reaction Ir(C2H4)2(acac)* → Ir(CH3C(O)CC(CH3)O)(C2H4)2* + H* on Ir(111) precovered with 5.6 NH per nm², 1.61 nm² cell, acac: acetylacetonate by harmonic transition-state theory on rev-vdW-DF2 (remark: this method missed its lab check on clean surfaces' barriers; the layer has a lower arrangement that the search missed; the layer rearranges into a higher form than its reference, and a lower one may exist; the search may have missed a lower arrangement of the layer; may be too fast, as any rise to the separated fragments isn't counted) => log10 of the forward rate coefficient in s⁻¹ at 200 °C 2.7, log10 of the forward rate coefficient in s⁻¹ at 300 °C 4.7, log10 of the forward rate coefficient in s⁻¹ at 400 °C 6.1, log₁₀ of the reaction probability per gas-surface collision at 300 °C, without blocking by the layer -4.4
unsupported 8-cation-layer HfO2 (101) slab cleaved from the tetragonal P42/nmc phase, each surface loses 4 O per 45 Å² cell and gains 2 F per O lost, hkl referred to a 3.6 × 3.6 × 5.2 Å cell by r2SCAN+rVV10 (remark: not checked against measurements; it may have no barrier to the lower form; only metastable) => energy measured from bulk monoclinic (P21/c) and reservoirs of free HF and H2O at 0 K -42.8 meV per cation, ΔE above the lowest-energy configuration found for the same film 49 meV per cation, size of the vacuum-level shift from one face to the other 0.04 eV, ionization potential change ΔI compared with the bare slab (bulk valence band top to vacuum level, both faces averaged) 2.34 eV
otherwise clean GaP(110), reaction Cl* → Cl(g) (desorption of a radical) at a surface Ga atom, a neighbouring P bears nothing, 1.25 nm² cell by rev-vdW-DF2//r2SCAN+rVV10 (remark: not checked against measurements) => desorption energy 2.50 eV
HfO2 in the polar orthorhombic Pca2₁ phase with Y on 12.5% of the cation sublattice, layered by filling adjacent cation planes ⊥ b in turn, and charge-compensating vacancies on 3.12% of O sites, Hf28Y4O62 cell at its equilibrium lattice parameters by DFT-HSE06 => mean static dielectric constant at fixed strain 21.5, ε_11^S (static, a = long axis) 19.0, static dielectric constant along b at fixed strain 21.8, polar-axis (c) static dielectric constant, strain-clamped 23.7
gas-phase ligand-exchange reaction TiHBr3 + BH3 → TiH2Br2 + BH2Br by CCSD(T)//ωB97X-D3(BJ) (remark: not checked against measurements) => enthalpy change from reactants to products at 298 K 117.5 kJ/mol
GaAlAs2 (P-4m2) with Mg on 6.25% of the Ga sites (6.8×10²⁰ cm⁻³), ordered alloy, periodic array of neutral dopants, at the undoped r2SCAN lattice, no spin-orbit coupling by HSE06 on r2SCAN geometries (remark: not checked against measurements) => change in VBM energy due to doping, with the host atom cores as reference 0.080 eV, fraction of spectral weight preserved at the valence band edge 97 %, magnesium character of the valence band edge 0.5 %, ΔE_C on doping (host-core aligned) 0.075 eV, unfolded weight at the conduction band edge E_c 85 %, Mg contribution to the conduction band minimum 0.1 %
Ge in No. 227, 30° Shockley partial dislocation with an Na interstitial, Burgers vector 1/6⟨112⟩, line along ⟨110⟩, glide plane (111), core structure: glide set, with its core atoms paired along the line, one defect per 16.1 Å of line by DFT-r2SCAN => Na nearest-neighbour distance at the dislocation core (q = +1) 2.86 Å, Löwdin charge on Na at the dislocation core in charge state +1 0.78 e, lowest-energy site to core center distance (q = +1) 1.1 Å, excess Voronoi cell volume in the defect-free core at its preferred segregation site (charge state +1) 3.4 %
Al2O3/In0.5Ga0.5As(001) stack (cation-terminated substrate), O atom (bonded to 3 Al at 1.79 to 1.89 Å; 2.8 Å from the defect's centre; 2.6 Å into the amorphous Al2O3 from the interface) at an O vacancy (charge 0; 0.8 Å into the amorphous Al2O3 from the interface) in a stack by HSE06 ΔSCF (remark: atoms' shifts narrowly missed their lab check; one small model of the interface; the alloy is an ordered stand-in; atoms move off their sites) => O 1s core-level shift relative to the same atom in the defect-free structure 0.10 eV
amorphous Ga2O3, Ga atom (bonded to 4 O at 1.83 to 1.92 Å), defect-free, quenched sample 7 by DFT-r2SCAN (remark: such values missed their lab check; a learned potential made the glass) => gallium-71 quadrupolar coupling C_Q 27.7 MHz, quadrupole asymmetry parameter η 0.33
the reaction Ni(cyclo[C(CHCH3)CHCHCHCH])* → Ni* + cyclo[C(CHCH3)CHCHCHCH]* on Ni-terminated δ-Ni2Si(100) (axes b < a < c) precovered with 15.3 Si per nm², 1.05 nm² cell by optB88-vdW//rev-vdW-DF2 (remark: this method puts whole depositions too far uphill) => Δ_rE for separately adsorbed species 0.23 eV
4H-SiC in No. 186, (B(C)–Ge(Si)) defect complex, 4H polytype, charge 0, spin 1/2, on the hexagonal site of Si and the quasi-cubic site of C, about C1 symmetry, nucleus: Si with 3 C at 1.89 to 1.90 Å and 1 B at 1.91 Å, 1.91 Å from the atom with the most spin, mean of 2 alike by DD-PBE0 on HSE06 geometries => spin density integrated over the atom's Voronoi cell 0.003 electrons
S adatoms on the ferromagnetic Ni(111) face, most favorable site, 2.1 S atoms nm⁻² by r2SCAN+rVV10 on rescaled rev-vdW-DF2 geometries (remark: the same calculation in rev-vdW-DF2 missed its lab check on pure metals) => adsorption energy of S relative to H2S(g) − H2(g) (negative = exothermic) -2.13 eV
rutile TiO2 in No. 136, (Mg(Ti)–Mg(Ti)) defect complex, charge -1, spin 1/2, about C1 symmetry, nucleus: Mg with 6 O at 1.98 to 2.25 Å, part of the defect, 2.96 Å from the atom with the most spin by PBEsol on HSE06 geometries (remark: this charge is never the stable one) => magnesium-25 quadrupole coupling constant eQV_zz/h 7.66 MHz, spin density integrated over the atom's Voronoi cell 0.008 electrons
isolated H atom adsorbed on the bare (10-10) facet of wurtzite ZnO by r2SCAN+rVV10 (remark: may depend on the cell and k-mesh) => nearest-neighbour distance to O at the saddle point for the most facile hop 0.97 Å, perpendicular height at the transition state for the most favourable hop, referenced to the clean surface's highest atom -0.67 Å, Bader charge in the transition state (TS) of the easiest hop 0.54 e, absolute Hirshfeld spin moment of the adatom at the saddle point of the easiest hop 0.00 μ_B
hydroxylated α-Al2O3(0001), with 15.3 bridging OH per nm², surface O atom (bonded to H and 2 Al, and to Al of the adsorbate; donating 2 H bonds to O; 0.1 Å above the adsorbate-free surface's top heavy atom) beside intact adsorbed Al(OMe)3, coverage 0.73 per nm² by r2SCAN on r2SCAN+rVV10 geometries => initial-state Bader charge of O (no core hole) -1.55 e, Bader atomic charge q(O) in the core-hole final state, hole charge counted -0.96 e
TiTaN2 (titanium tantalum nitride) in No. 141, vacancy-assisted silver migration, ordered-alloy cell, substitutional defect at N as a complex with a N monovacancy by optB86b-vdW on r2SCAN geometries (remark: not checked against measurements; activation energies built on it missed their lab check) => energy barrier for migration parallel to [010] 2.88 eV, upper bound on the barrier to 3D long-range migration, E_m 3.00 eV, highest saddle-point energy for solute jumps, relative to the most stable solute–vacancy pair 2.00 eV
the gas-phase ligand exchange NiH(tmeda)Cl + SiH4 → NiH2(tmeda) + SiH3Cl, tmeda: tetramethylethylenediamine by collision-limit rate theory on ωB97M-V//ωB97X-D3(BJ) (remark: not checked against measurements; no saddle was found, and the real rate may be far lower; a ground state's spin is unsure; needs a change of spin, so may be far slower; a second search found a slower path, over a saddle) => common logarithm of an upper bound on the second-order rate constant in cm³/molecule/s (100 °C, triplet reaction path, infinite-pressure limit) -18.3, common logarithm of an upper bound on the second-order rate constant in cm³/molecule/s (200 °C, triplet reaction path, infinite-pressure limit) -16.4, common logarithm of an upper bound on the second-order rate constant in cm³/molecule/s (300 °C, triplet reaction path, infinite-pressure limit) -15.2, common logarithm of an upper bound on the second-order rate constant in cm³/molecule/s (400 °C, triplet reaction path, infinite-pressure limit) -14.3
amorphous multicomponent oxide with In, Ga and Zn cations in a mole ratio of 4:1:1, In atom (bonded to 6 O; 3.70 Å from the defect) at an O vacancy holding one H (charge +1; as H on metal; the missing O was bonded to 3 In; nearest metals In at 2.1 Å, In at 2.2 Å, In at 2.9 Å, In at 3.7 Å and In at 3.7 Å) by LAK on r2SCAN geometries (remark: such values missed their lab check, which had only other elements; a learned potential made the glass) => C_Q(¹¹⁵In) -90 MHz
clean (110) face of GaSb, reaction Ga(CH3)3(g) → Ga(CH3)2* + CH3* (dissociative adsorption; Ga(CH3)2 goes to the Sb atom and CH3 to the Ga atom) at two bonded surface atoms (bare Ga and bare Sb), 1.58 nm² supercell by r2SCAN+rVV10 => zero-point vibrational energy (ZPVE) correction to the barrier height, measured from the adsorbed state 0.02 eV, zero-point energy correction to the transition-state energy relative to the separated reactants 0.06 eV, zero-point vibrational energy (ZPVE) correction to the adsorption energy of the reactant before it reacts 0.04 eV, zero-point vibrational contribution to the energy of reaction, with the separated reactants as the zero of energy and the product as the final state 0.05 eV
MgZnO2 (Pmc21) with Ga on 6.25% of the Mg sites (1.3×10²¹ cm⁻³), ordered alloy, periodic array of neutral dopants, at the undoped r2SCAN lattice, no spin-orbit coupling by HSE06 on r2SCAN geometries (remark: this method missed its lab check) => optical bandgap increase with E_F raised rigidly in the undoped host bands to give the same electron count 1.117 eV, Drude effective mass of the dopant-free host with as many conduction electrons, modelled with rigid bands 0.488 m0, unscreened intraband plasma energy ħω_p of the dopant-free host with the Fermi level rigidly shifted to the same electron density 1.93 eV
amorphous indium-zinc oxide (1:1 In:Zn), O atom (bonded to 3 In and 1 Zn; 3.59 Å from the defect) at an O vacancy (charge 0; the missing O was bonded to 3 In and 1 Zn; nearest metals Zn at 1.6 Å, In at 2.0 Å, In at 2.0 Å, In at 2.9 Å and In at 3.1 Å) by DFT-r2SCAN (remark: such values missed their lab check; a learned potential made the glass) => electric quadrupole coupling constant C_Q of the O-17 nucleus 3.64 MHz, quadrupole asymmetry parameter η 0.60
interstitial H near the interface of ZrO2/SiO2 on Si(001), 0.3 Å into the amorphous SiO2 from interface 4, the lower (001) face of Si against SiO2, bonded to 1 O at charge +1, bonded to 1 Si at charge -1 by HISS (remark: one site in one model; one charge is only metastable; its depth differs with its charge; the same calculation in HSE06 missed its lab check) => defect level (+1/0) above E_V of silicon 1.64 eV, defect level (0/-1) above E_V of silicon -0.21 eV
α-quartz GeO2 in P3121, B on Ge's site, net spin 1 μB at charge 0 and 0 μB at charge -1 by DD-r2SCAN (remark: one vibration describes it poorly; such values missed their lab check) => Huang–Rhys S of the final charge state 0 after a vertical transition at the geometry of charge state -1 66, energy of the effective phonon mode at charge 0, 1D configuration coordinate for the 0/-1 transition 21 meV, Huang–Rhys S of the final charge state -1 after a vertical transition at the geometry of charge state 0 41, energy of the effective phonon mode at charge -1, 1D configuration coordinate for the 0/-1 transition 54 meV, PL band width W(0 K) for electron capture by the 0 state 0.46 eV
bare monoclinic ZrO2(-111), Cl atom (in CH3Cl2Si; bonded to Si, and to Zr of the surface; one of 2 alike) of reacted SiMeCl3 (split into CH3Cl2Si (on O and Zr) and Cl (on Zr)), coverage 0.75 per nm² by HSE06 ΔSCF on r2SCAN+rVV10 geometries (remark: its lab check passed, but had no case like this; other products may be lower) => binding energy E_b of the chlorine 2p3/2 level with respect to the vacuum level of the surface without adsorbates (calibrated to one measured line) 205.41 eV
amorphous indium-gallium oxide (1:5 In:Ga), Ga atom (bonded to 5 O at 1.85 to 2.27 Å), pristine, quenched model 6 by HSE06 on r2SCAN geometries (remark: such values missed their lab check; a learned potential made the glass) => gallium-71 quadrupolar coupling C_Q -14.2 MHz
zinc-blende GaAs, (As(Ga)–V(Ga)) defect complex, charge 0, spin 1/2, about C1 symmetry, nucleus: As with 4 As at 2.48 Å, part of the defect, 4.67 Å from the atom with the most spin by DFT-HSE06 (remark: probably depends on the cell's size) => quadrupole coupling constant e²qQ/h of ⁷⁵As -52.5 MHz, η 0.18, spin density integrated over the atom's Voronoi cell -0.001 electrons
2H-MoSe2, Cr(i), chemical potentials referenced to the elemental phases by rev-vdW-DF2 with HSE06 band edges (remark: a lower state may be missing; not checked against measurements) => defect formation enthalpy with the Fermi energy at midgap 2.10 eV, lowest-formation-energy charge state at midgap 1 e
the gas-phase protolysis Co(CH2CHCH2)(CO)3 + (CH3)2NNH2 → Co(CH3N(CH3)NH)(CO)3 + CH3CHCH2 by transition-state theory with Eckart tunneling on ωB97M-V//ωB97X-D3(BJ) (remark: this method missed its lab check on rates) => log10(k_∞/cm³ molecule⁻¹ s⁻¹) at 100 °C -29.2, log10(k_∞/cm³ molecule⁻¹ s⁻¹) at 200 °C -26.5, log10(k_∞/cm³ molecule⁻¹ s⁻¹) at 300 °C -24.7, log10(k_∞/cm³ molecule⁻¹ s⁻¹) at 400 °C -23.3
TaN in Fm-3m, free-standing 0.78 nm thick (110) film, 5 atomic layers by PBEsol on rescaled r2SCAN geometries (remark: not checked against measurements) => E − E_bulk per atom at 0 K 0.395 eV/atom, surface excess energy based on nominal area at 0 K 2.34 J/m2
an α-In2Se3-type monolayer of Al2SeTe2 (Te-Al-Se-Al-Te from the bottom), in a form with sixfold metals and the middle anion centred (AbCaB), on its own relaxed lattice by DFT-r2SCAN (remark: not checked against measurements) => energy relative to the polar form 581.64 meV per 5-atom cell
amorphous gallium-zinc oxide (5:1 Ga:Zn), O atom (bonded to 2 Ga and 1 Zn; 1.89 Å from the defect) at interstitial H (charge +1; as a hydroxyl; nearest metals Ga at 2.4 Å, Ga at 2.4 Å, Ga at 2.5 Å, Ga at 2.9 Å and Zn at 3.1 Å) by DFT-r2SCAN (remark: such values missed their lab check; a learned potential made the glass) => electric quadrupole coupling constant C_Q of the O-17 nucleus -4.88 MHz, quadrupole asymmetry parameter η 0.73
transition state for diffusion of O into the Si-terminated tetragonal MoSi2(112) surface, 9.7 atoms of O per nm² adsorbed (8 per cell), weakest-bound atom between its most favourable site at most 2.15 Å below the surface and its most favourable site 2.15–4.3 Å below, the others remaining on the surface by rev-vdW-DF2 (remark: the layer reconstructs the surface, and other reconstructions may be lower) => O vibrational frequency (lower of two transverse modes, frozen lattice) 349 cm-1, higher of the two O vibrational frequencies perpendicular to the path (host atoms fixed) 676 cm-1